K3Ta2MoO9 [C2/m] by r2SCAN+U -> conduction-band effective mass along the [101] axis 0.36 m₀, me* perpendicular to that axis 0.71 m₀
Na3AlF6 [P21/c] by r²SCAN -> conduction-band effective mass at 20° from the normal to the (001) plane 0.58 m₀, me* perpendicular to that axis 0.57 m₀
Ba8P5H [I-4] by r2SCAN+rVV10 -> effective mass of electrons in the (001) plane 1.4 m₀, me*[001] 1.8 m₀
CrVAsO6 [P42nm] by r2SCAN+U -> effective mass of electrons in the (001) plane 2.6 m₀
Sr2Cu3O5 [Immm] by r²SCAN -> electron effective mass along the b axis 1.5 m₀, electron effective mass along the a axis 5.3 m₀
CaMnO3 [Cmcm] by r2SCAN+U -> me*[001] 0.58 m₀, electron effective mass along the b axis 17 m₀, electron effective mass along the a axis 25 m₀
CsRb2I2Br [I4/mmm] by r2SCAN+rVV10 -> effective mass of electrons in the (001) plane 0.36 m₀, me*[001] 0.37 m₀
IrSbSe [P21/c] by r²SCAN -> electron effective mass along the b axis 0.42 m₀, me* (⊥ bc) 0.57 m₀, me*[001] 0.95 m₀
CsCoRe2O8 [C2/m] by r2SCAN+U -> electron effective mass along the a axis 1.7 m₀, electron effective mass along the b axis 8.4 m₀, out-of-plane (⊥ ab) electron effective mass m* 11 m₀
NiRhTeO6 [P42nm] by r2SCAN+U -> effective mass of electrons in the (001) plane 5.1 m₀, me*[001] 8.9 m₀
LaSc3S6 [P21/m] by r²SCAN -> electron effective mass along the b axis 0.49 m₀, me* at 4° from [101] 0.98 m₀, me* at 3° from [10−1] 1.6 m₀
1:2 ordered perovskite Ba3CoTa2O9 by r2SCAN+U -> effective mass of electrons in the (001) plane 1.0 m₀, me*[001] 1.3 m₀
Rb4LuSbCl12 [P4/mmm] by r2SCAN+rVV10 -> effective mass of electrons in the (001) plane 1.5 m₀, me*[001] 2.5 m₀
RbKAuSb [Ama2] by r2SCAN+rVV10 -> electron effective mass along the a axis 0.22 m₀, me*[001] 0.62 m₀, electron effective mass along the b axis 0.88 m₀
Sr6Mg7H26 [C2/m] by r²SCAN -> electron effective mass along the b axis 0.58 m₀, electron effective mass me* at 2° from c 1.0 m₀, me* at 2° from the (100) plane normal 3.8 m₀
Na2Cu2Si4O11 [P-1] by r²SCAN -> electron effective mass along the b axis 2.6 m₀
Ba2AsBr [R-3m] by r2SCAN+rVV10 -> effective mass of electrons in the (001) plane 0.46 m₀, me*[001] 0.44 m₀
BiCdI [P21/m] by r2SCAN+rVV10 -> electron effective mass along the b axis 0.14 m₀, me* at 20° from [101] 0.23 m₀, me* at 13° from [10−1] 0.37 m₀
Ba2GaTiSe5 [Cmc21] by r2SCAN+rVV10 -> electron effective mass along the a axis 0.21 m₀, me*[001] 0.42 m₀, electron effective mass along the b axis 0.94 m₀
LiInSnF6 [P-31c] by r²SCAN -> effective mass of electrons in the (001) plane 0.69 m₀, me*[001] 0.57 m₀
Rb2AuI [R-3m] by r2SCAN+rVV10 -> effective mass of electrons in the (001) plane 0.46 m₀, me*[001] 0.78 m₀
ZnInGaSe2S2 [P1] by r²SCAN -> effective mass of electrons at an angle of 22° to the crystallographic b axis 0.19 m₀, electron effective mass me* at 16° from a 0.20 m₀, conduction-band effective mass at 15° from the normal to the (001) plane 0.26 m₀
Cs2Rb2ZnBi2 [R-3m] by r2SCAN+rVV10 -> effective mass of electrons in the (001) plane 0.24 m₀, me*[001] 0.26 m₀
CaAl2As2 [R-3m] by r²SCAN -> effective mass of electrons in the (001) plane 0.25 m₀, me*[001] 1.5 m₀
Cd3MnTe4 [Pmm2] by r2SCAN+rVV10 -> electron effective mass along the a axis 0.16 m₀, electron effective mass along the b axis 0.19 m₀, me*[001] 0.22 m₀
Rb2TlHoF6 [I4/m] by r²SCAN -> effective mass of electrons in the (001) plane 1.8 m₀, me*[001] 0.89 m₀
AcAl2CrO6 [C2/c] by r2SCAN+U -> electron effective mass me* at 4° from a 2.2 m₀, electron effective mass along the b axis 2.6 m₀, conduction-band effective mass at 4° from the normal to the (001) plane 5.6 m₀
Mg2NbPt3Sb3 [Cc] by r²SCAN -> electron effective mass me* at 7° from a 0.44 m₀, electron effective mass along the b axis 0.80 m₀, conduction-band effective mass at 7° from the normal to the (001) plane 0.93 m₀
Li4CaAs2 [R-3m] by r²SCAN -> effective mass of electrons in the (001) plane 0.57 m₀, me*[001] 0.30 m₀
TlCoUSe3 [Cmcm] by r2SCAN+rVV10 -> me*[001] 2.9 m₀, electron effective mass along the b axis 3.3 m₀, electron effective mass along the a axis 3.3 m₀
Tl3Ac2PuSe6 [C2/m] by r2SCAN+rVV10 -> electron effective mass me* at 13° from a 7.9 m₀, electron effective mass along the b axis 18 m₀, conduction-band effective mass at 13° from the normal to the (001) plane 24 m₀
C18H28Br2O2 [P-1] by r2SCAN+rVV10 -> electron effective mass me* at 9° from c 3.2 m₀, me* at 16° from the (100) plane normal 13 m₀